r2SCAN meta-GGA predicts that an O atom (bonded to 4 Zn; 3.52 Å from the defect) at an O vacancy (charge +2; the missing O was bonded to 1 In and 3 Zn; nearest metals Zn at 1.9 Å, Zn at 2.3 Å, Zn at 2.4 Å, In at 2.5 Å and In at 3.3 Å) in amorphous In-Zn oxide (In:Zn = 2:1) (remark: such values missed their lab check; a learned potential made the glass) has a quadrupole coupling C_Q of ¹⁷O of 2.62 MHz and a field-gradient asymmetry η of 0.62. LAK on r²SCAN geometries gives an O atom (bonded to 3 Ga; 2.82 Å from the defect) at an O vacancy (charge 0; the missing O was bonded to 3 Ga; nearest metals Ga at 1.4 Å, Ga at 1.7 Å, Ga at 2.8 Å, Ga at 3.1 Å and Ga at 3.3 Å) in non-crystalline In-Ga oxide of metal composition In:Ga = 1:5 (remark: such values missed their lab check; a learned potential made the glass; includes a lasting rearrangement of the glass) a quadrupole coupling C_Q of ¹⁷O of 4.54 MHz. HSE06 on r²SCAN geometries predicts that an O atom (bonded to 1 In, 1 Ga and 2 Zn at 1.91 to 2.11 Å) in amorphous 1:4:1 indium-gallium-zinc oxide (non-defective cell, melt-quench realization 7) (remark: such values missed their lab check; a learned potential made the glass) has a quadrupole coupling C_Q of ¹⁷O of -2.04 MHz. HSE06 on r²SCAN geometries predicts that an O atom (bonded to 1 In and 2 Ga; 3.45 Å from the defect) at an O vacancy (charge +2; the missing O was bonded to 3 In and 1 Ga; nearest metals In at 2.3 Å, In at 2.4 Å, Ga at 2.4 Å, In at 2.5 Å and Ga at 3.7 Å) in amorphous 3:2:1 indium-gallium-zinc oxide (remark: such values missed their lab check; a learned potential made the glass; the sign means little, as η is near 1) has a quadrupole coupling C_Q of ¹⁷O of 4.13 MHz. LAK on r²SCAN geometries gives an O atom (bonded to 3 In; 3.86 Å from the defect) at an O vacancy with one H 4.1 Å away (charge -1; as H on metal; the missing O was bonded to 1 In and 2 Ga; the metals nearest to the vacant site are In at 1.6 Å, In at 1.6 Å, In at 2.9 Å, In at 3.2 Å and Ga at 3.5 Å) in non-crystalline In-Ga oxide of metal composition In:Ga = 2:1 (remark: such values missed their lab check; a learned potential made the glass; metals trap two of the electrons, and in HSE06 such forms are almost never as stable as charge +1) a quadrupole coupling C_Q of ¹⁷O of 5.60 MHz. HSE06 on r²SCAN geometries predicts that an O atom (bonded to 2 Ga and 1 Zn at 1.85 to 2.07 Å) in amorphous 1:2:1 indium-gallium-zinc oxide (non-defective cell, melt-quench realization 6) (remark: such values missed their lab check; a learned potential made the glass) has a quadrupole coupling C_Q of ¹⁷O of 4.80 MHz. HSE06 on r²SCAN geometries gives an O atom (bonded to 1 In and 3 Zn; 2.78 Å from the defect) at interstitial H (charge +1; as a hydroxyl; nearest metals In at 2.7 Å, Zn at 2.7 Å, In at 2.8 Å, In at 2.9 Å and In at 3.2 Å) in non-crystalline In-Zn oxide of metal composition In:Zn = 5:1 (remark: such values missed their lab check; a learned potential made the glass; includes a lasting rearrangement of the glass) a quadrupole coupling C_Q of ¹⁷O of 3.38 MHz. r2SCAN meta-GGA predicts that an O atom (bonded to 2 In, 1 Ga and 1 Zn; 2.72 Å from the defect) at an O vacancy holding one H (charge -1; as H on metal; the missing O was bonded to 2 In and 2 Zn; nearest metals In at 2.2 Å, In at 2.3 Å, Zn at 2.4 Å, Ga at 2.9 Å and Zn at 3.0 Å) in amorphous In-Ga-Zn oxide (In:Ga:Zn = 2:1:3) (remark: such values missed their lab check; a learned potential made the glass; it may ionize in a larger cell; metals trap two of the electrons, and in HSE06 such forms are almost never as stable as charge +1) has a quadrupole coupling C_Q of ¹⁷O of -2.82 MHz and a field-gradient asymmetry η of 0.17. r2SCAN meta-GGA gives an O atom (bonded to 4 Zn; 3.27 Å from the defect) at interstitial H (charge +1; as a hydroxyl; nearest metals Zn at 2.4 Å, Zn at 2.4 Å, Zn at 2.4 Å, Ga at 2.6 Å and Zn at 2.8 Å) in non-crystalline Ga-Zn oxide of metal composition Ga:Zn = 1:2 (remark: such values missed their lab check; a learned potential made the glass; includes a lasting rearrangement of the glass) a quadrupole coupling C_Q of ¹⁷O of -2.13 MHz and a field-gradient asymmetry η of 0.62. HSE06 on r²SCAN geometries gives an O atom (bonded to 2 Ga and 1 Zn; 2.79 Å from the defect) at an O vacancy (charge +2; the missing O was bonded to 2 Ga and 1 Zn; nearest metals Ga at 2.0 Å, Zn at 2.2 Å, Ga at 2.2 Å, Ga at 2.9 Å and Ga at 2.9 Å) in amorphous In-Ga-Zn oxide (In:Ga:Zn = 1:3:2) (remark: such values missed their lab check; a learned potential made the glass) a quadrupole coupling C_Q of ¹⁷O of 5.56 MHz. r2SCAN meta-GGA gives an O atom (bonded to 3 Ga; 3.21 Å from the defect) at interstitial H (charge +1; as a hydroxyl; nearest metals Ga at 2.3 Å, Zn at 2.3 Å, Ga at 2.7 Å, Ga at 3.0 Å and Ga at 3.6 Å) in non-crystalline Ga-Zn oxide of metal composition Ga:Zn = 5:1 (remark: such values missed their lab check; a learned potential made the glass) a quadrupole coupling C_Q of ¹⁷O of 6.48 MHz and a field-gradient asymmetry η of 0.17. HSE06 on r²SCAN geometries gives an O atom (bonded to 1 In, 1 Ga and 1 Zn; to 1 In, 1 Ga and 2 Zn without the defect; 3.19 Å from the defect) at an O vacancy with one H 3.0 Å away (charge -1; as H on metal; the missing O was bonded to 1 In and 2 Zn; the metals nearest to the vacant site are In at 1.5 Å, Zn at 1.7 Å, Zn at 2.6 Å, Ga at 3.1 Å and Zn at 3.1 Å) in amorphous 1:1:4 indium-gallium-zinc oxide (remark: such values missed their lab check; a learned potential made the glass; metals trap two of the electrons, and in HSE06 such forms are almost never as stable as charge +1) a quadrupole coupling C_Q of ¹⁷O of 3.72 MHz.